First-principles data

formula & space group & functional & calculated energy band gap [eV] \\
\hline
UVF$_6$ & Fm$\bar{3}$m & r2SCANh & 1.47 \\
Cl1 I3 Pd1 & Cc, #9 & HSE06 hybrid DFT & 0.55 \\